First-principles data

We ran r²SCAN+rVV10 on the (001) surface of NbZn<sub>2</sub>Ga (P4/mmm) and found that its E<sub>surf</sub> is 2.05 J m⁻².

We ran r2SCAN meta-GGA on the (210) surface of SrPtSn (Pnma) and found that its E<sub>surf</sub> is 0.78 J m⁻².

When the (1-31) surface of ordered Hf<sub>0.0625</sub>Zr<sub>0.9375</sub>O<sub>2</sub> (P1) is calculated with r2SCAN meta-GGA, the E<sub>surf</sub> is 1.38 J m⁻².

We ran r²SCAN+D4 on the (11-20) surface of BiAsSe3 (R3m) and found that its E<sub>surf</sub> is 0.40 J m⁻².

We ran r2SCAN meta-GGA on the (110) surface of ScNb<sub>2</sub>O<sub>6</sub> (P4<sub>2</sub>/mnm) and found that its E<sub>surf</sub> is 0.65 J m⁻².

When the (210) surface of Nb<sub>3</sub>W (Fm-3m) is calculated with r²SCAN+rVV10, the E<sub>surf</sub> is 3.07 J m⁻².

When the (121) surface of Ta<sub>3</sub>Fe<sub>3</sub>AlSi<sub>5</sub> (Immm) is calculated with r2SCAN meta-GGA, the E<sub>surf</sub> is 2.35 J m⁻².

We ran r2SCAN meta-GGA on the (151) surface of Zr<sub>2</sub>Ni<sub>3</sub> (Fdd2) (without spin polarization) and found that its E<sub>surf</sub> is 2.01 J m⁻².

When the (111) surface of Ti2MoPb (Fm-3m) is calculated with r2SCAN meta-GGA, the E<sub>surf</sub> is 1.51 J m⁻².

We ran r2SCAN meta-GGA on the (11-22) surface of Zr<sub>2</sub>Co<sub>3</sub>Ga (P6<sub>3</sub>/mmc) and found that its E<sub>surf</sub> is 2.13 J m⁻².

When the (12-32) surface of Lu2FeAl3 (R-3m) is calculated with r2SCAN meta-GGA, the E<sub>surf</sub> is 1.62 J m⁻².

We ran r2SCAN meta-GGA on the (10-11) surface of Nd<sub>2</sub>InTe (R-3m) and found that its E<sub>surf</sub> is 0.87 J m⁻².

We ran r2SCAN meta-GGA on the (010) surface of Y2Ti3O8Cl2 (Pbcn) and found that its E<sub>surf</sub> is 0.68 J m⁻².

When the (210) surface of Ta3Ga2N (P4132) is calculated with r2SCAN meta-GGA, the E<sub>surf</sub> is 2.09 J m⁻².

We ran r2SCAN meta-GGA on the (001) surface of CuTi<sub>7</sub>(CO<sub>3</sub>)<sub>16</sub> (P-1) and found that its E<sub>surf</sub> is 0.61 J m⁻².

When the (11-20) surface of GdMgIn (P-62m) is calculated with r2SCAN meta-GGA, the E<sub>surf</sub> is 1.09 J m⁻².